DFT results

compound; case; method; remark; C_Q(¹⁷O) [MHz]
am-InGaZnO4; "O atom (bonded to 2 In and 1 Ga; 2.60 Å from the defect) at an O vacancy holding two H (charge 0; as two H on metals; the missing O was bonded to 3 In and 1 Zn; nearest metals Zn at 1.9 Å, In at 2.2 Å, In at 2.2 Å, In at 2.3 Å and Zn at 3.0 Å)"; LAK on r²SCAN geometries; "such values missed their lab check; a learned potential made the glass"; 3.46